Calculated properties

With MS-B86bl, we obtain for orthorhombic YScSi2 (Amm2, #38) a density of states within about 0.2 eV of the Fermi level of 0.518 states/eV per atom and a mean Fermi velocity of 4.362 10⁵ m/s.
Calculations on SnGe3S8 (C2) with r²SCAN yield a mean electronic relative permittivity of 5.254 and a long-wavelength refractive index (mean over directions) of 2.292.
Calculations on orthorhombic La4CuIn3 (Pmm2, #25) (+0.5% uniaxial strain along [010]) with PBEsol yield a volume of 29.6 Å³/atom.
Calculations on SrCu2O2 (I41/amd) (+1.6% uniaxial strain along [110], other dimensions held) with r²SCAN yield a mean distance to the nearest neighbour of 1.960 Å, a shortest distance from O to its first shell of neighbours of 1.835 Å and a longest distance from O to its first shell of neighbours of 1.835 Å.
With mBEEF, we obtain for tetragonal Zr2TiNi (P4mm, #99) a formation energy of -0.20 eV/atom.
With r²SCAN, we obtain for monoclinic Y4Si3GeO14 (Pm, #6) a volume of 13.1 Å³/atom.
With PBEsol, we obtain for Na2ZnCl4 (Cmmm) a static dielectric constant of 6.9.
Calculations on orthorhombic Ba2Sr2O3 (Cmm2, #35) with r²SCAN (remark: doubtful) yield an electron effective mass of 0.35 m_e.